Formula; Space group; Case; Functional; Remark; Result; expt.
MgMoF6; P-31c; (0001) plane strained biaxially by +1.6%; HSE06; -; (0001) out-of-plane strain -0.543 %; -
BaLaP2O8; P-3m1; -; HSE06; -; theoretical band gap Eg 0.0 eV; -
Ni6ZnGe; P-6m2; -; MACE-MPA-0 (machine-learned potential); -; "VRH shear modulus G 58.69 GPa; E_VRH 157.9 GPa; C11 256.7 GPa; C12 141.7 GPa; C13 106.9 GPa; C33 304.2 GPa"; -
Zn2Cd2SSe2Te; Amm2; -; HSE06; -; theoretical band gap Eg 1.3 eV; -
PbTeO3; P21/c; -; HSE06; -; theoretical band gap Eg 3.9 eV; -
Fe2RuMn3Ni2; R3m; -; r²SCAN; doubtful; ΔHf 0.1 eV per atom; -
moncheite (platinum ditelluride); -; (0001) plane strained biaxially by -2%; r²SCAN; doubtful; "lattice constant c 5.844 angstrom; mass per unit volume 9.393 g/cm3; (0001) out-of-plane strain 6.662 %"; "unstrained PtTe2 (Cd(OH)2 type, P-3m1): a = 4.026, c = 5.221 Å (293 K, X-ray powder diffraction); unstrained PtTe2 (CdI2 type, P-3m1): density = 9.8 g/cm³ (single crystal, slightly Pt-deficient, trace S, hydrostatic weighing)"
In4Ga3P5As2; R3m; -; PET-OMat-S (machine-learned potential); -; ΔHf 0.0 eV per atom; -
Al2B2P3As; P3m1; -; PET-MAD-S 1.6 (machine-learned potential); -; ΔHf -0.2 eV per atom; -
WCo2Pt; P4/mmm; -; rSCAN; doubtful: the average over energy may be far from the value at the Fermi level itself, and can even change the other way; near-Fermi-level density of states (DOS, window half-width ≈ 0.2 eV) 0.945 states/eV per atom; -
BaSrZr3O8; Cm; -; r²SCAN+rVV10; -; ΔHf -3.6 eV per atom; -
In4GaB2N7; Imm2; -; MACE-MPA-0 (machine-learned potential); -; ΔHf 0.0 eV per atom; -
CaCoNiSi2; P4_2/mmc; -; HSE06; -; theoretical band gap Eg 0.0 eV; -
MgZr3P; Pm-3m; -; MACE-MPA-0 (machine-learned potential); -; "vL (polycrystal) 5.373 km/s; polycrystalline transverse sound velocity 2.761 km/s; elastic Debye temperature θD 321.2 K"; -
aluminum diboride; P6/mmm; -; r²SCAN; -; near-Fermi-level density of states (DOS, window half-width ≈ 0.2 eV) 0.116 states/eV per atom; -
SrPtBr6; R-3; -; AM05; -; softest optical mode frequency at q = 0 (negative if unstable) 53.26 cm-1; -
Hf3ZrC2S2; P3m1; -; r²SCAN; -; "a-axis lattice constant 3.386 angstrom; lattice constant c 12.05 angstrom; mass per unit volume 9.920 g/cm3; average nearest-neighbor distance ⟨dNN⟩ 2.380 angstrom"; -
MgBeCd4S6; Cm; at the lattice parameters of MgBeHg4S6; r²SCANh; -; theoretical band gap Eg 2.9 eV; -
Mo3Cr2; P4/mmm; +2.4% uniaxial strain along [001], other dimensions held; OFR2; -; theoretical band gap Eg 0.0 eV; -
Ta5Nb2; I4/mmm; (001) plane strained biaxially by -3%; rMS-RPBEl; doubtful: the k-mesh, or the interpolation on it, may be too coarse; near-Fermi-level density of states (DOS, window half-width ≈ 0.2 eV) 1.369 states/eV per atom; -
MgCd3Zn2Te6; P3m1; -; TASK; -; reciprocal of the direction-averaged inverse hole effective mass 0.396 mₑ; -
Pt5Ni2Ge4; P3m1; -; r²SCAN; -; "mass per unit volume 13.46 g/cm3; average nearest-neighbor distance ⟨dNN⟩ 2.457 angstrom; a-axis lattice constant 3.961 angstrom; lattice constant c 12.56 angstrom; average distance from the Pt site to the atoms in its nearest-neighbour shell 2.858 angstrom"; -
CrMoP2; P-6m2; ordered P-6m2 structure with 19% unlike-atom pairs; PET-OMat-S (machine-learned potential); -; V/N 14 Å3/atom; -
CeCoNiAs2; P4/nmm; -3.6% uniaxial strain along [110]; SevenNet-0 (machine-learned potential); -; "E(ε) − E(0) 4.957 meV atom⁻¹; applied uniaxial stress (σ > 0 for tension) -2.679 GPa"; -